First-principles data

According to DFT-PBEsol, ordered BaZr0.5Ti0.5O3 (space group P4/mmm) has a hole eff. mass (directional harmonic avg.) of 1.203 m0.
At the DFT-PBE level, Ge5Si9 (space group C2) (+0.8% biaxial strain in the (001) plane) shows a hole eff. mass (directional harmonic avg.) of 0.174 m0, a strain energy E_s of 1.405 meV/atom and a half-trace of the in-plane stress tensor (compression negative) of 1.314 GPa.
According to rev-vdW-DF2, ScGeBi3Te7 (space group P3m1) has a hole eff. mass (directional harmonic avg.) of 0.175 m0.
At the DFT-PBEsol level, o-HfO2 (space group Pca21) (+1% biaxial strain in the (001) plane) shows a hole eff. mass (directional harmonic avg.) of 1.843 m0 and a half-trace of the in-plane stress tensor (compression negative) of 4.698 GPa.
At the DFT-PBEsol level, ordered Na0.5Li0.5NbO3 (space group R3) (at 2 GPa) shows a hole eff. mass (directional harmonic avg.) of 2.379 m0.
At the DFT-PBEsol level, smithsonite (ZnCO3) (+2.25% biaxial strain in the (0001) plane) shows a hole eff. mass (directional harmonic avg.) of 1.671 m0, a strain energy E_s of 7.883 meV/atom and a half-trace of the in-plane stress tensor (compression negative) of 6.167 GPa.
At the DFT-PBE level, Zr5SiN8 (space group R-3m) (remark: doubtful) shows a hole eff. mass (directional harmonic avg.) of 0.598 m0.
According to SCAN, HfSn3O8 (space group P-42m) (at 6 GPa) has a hole eff. mass (directional harmonic avg.) of 1.275 m0.
At the vdW-DF-cx level, ordered Sn0.5Si0.5O2 (space group P2) (+2.4% biaxial strain in the (100) plane) shows a hole eff. mass (directional harmonic avg.) of 3.972 m0.
At the DFT (LDA) level, ordered Ge0.7Si0.3 (space group R3m) shows a hole eff. mass (directional harmonic avg.) of 0.116 m0.
At the DFT (r2SCAN) level, Zn4GeSiO8 (space group I-4) (+2% uniaxial strain along [110], other dimensions held) (remark: doubtful) shows a hole eff. mass (directional harmonic avg.) of 3.135 m0.
According to DFT-PBE, MgCo2O4 (space group Pmmn) (-1.2% biaxial strain in the (100) plane) (remark: doubtful) has a hole eff. mass (directional harmonic avg.) of 3.238 m0.
At the DFT-PBEsol level, CdPbSeTe (space group P3m1) shows a hole eff. mass (directional harmonic avg.) of 0.509 m0.
At the DFT-PBE level, tetragonal LLTO (LiLaTi2O6) (remark: doubtful) shows a hole eff. mass (directional harmonic avg.) of 1.262 m0.
According to DFT-PBE, YCoO3 (space group R3c) (remark: doubtful) has a hole eff. mass (directional harmonic avg.) of 2.962 m0.
According to DFT (LDA), ZrSi2O6 (space group C222) (+2.4% biaxial strain in the (001) plane) (remark: doubtful) has a hole eff. mass (directional harmonic avg.) of 1.850 m0.